| crystal | symmetry | case | method | remark | ionization potential [eV] |
|---|---|---|---|---|---|
| beta-NaAlO$_2$ | - | (0 1 0) face, terminated by O over NaAl, from the bulk band edges | r2SCAN meta-GGA | - | 6.62 |
| K2Ir(NH3)Cl5 | Pnma | (100) surface, ending in H over NH2 (out of NH2Cl), Cl (out of NH2Cl) and IrCl2, from the bulk band edges | r2SCAN meta-GGA | - | 4.64 |
| LaTmO3 | Pnma | (100) surface, ending in 2 O over LaO, from the bulk band edges | r2SCAN meta-GGA | 4f levels left out | 5.89 |
| K$_2$NaTlO$_3$ | P2$_1$/c | (1 0 0) face, terminated by K over Na, from the bulk band edges | HSE06 hybrid DFT | - | 4.04 |
| CaSn$_2$O$_5$ | P$\bar{1}$ | (0 0 1) face, terminated by half a layer of Sn over O, from the bulk band edges | r2SCAN meta-GGA | - | 7.26 |
| Hg$_2$P$_3$Cl | C2/c | (1 1 $\bar{1}$) face, terminated by Hg over Cl, from the bulk band edges | HSE06 hybrid DFT | - | 6.03 |
| Cu$_2$Fe$_2$Ge$_4$O$_{13}$ | P2$_1$/m | (0 0 1) face, terminated by 2 O over Ge, from the bulk band edges | r2SCAN+U | - | 8.30 |
| HgZnSe$_2$ | Pna2$_1$ | (1 0 0) face, terminated by HgZnSe$_2$ over HgZnSe$_2$, from the bulk band edges | r2SCAN+rVV10 | - | 5.73 |
| Ge2TeS | P21/m | (10-1) surface, ending in Ge over Te, from the bulk band edges | HSE06 hybrid DFT | - | 4.63 |
| chalcopyrite AgAlSe2 | I-42d | (101) surface, ending in Se over Al, from the bulk band edges | r2SCAN meta-GGA | - | 6.06 |
| Ba$_3$In(BO$_3$)$_3$ | R$\bar{3}$ | (10$\bar{1}$1) face, terminated by half a layer of InO$_2$ over 2 O, from the bulk band edges | r2SCAN meta-GGA | - | 6.23 |
| Rb2Li2GeO4 | P-1 | (101) surface, ending in Li over 2 Rb, from the bulk band edges | HSE06 hybrid DFT | - | 4.91 |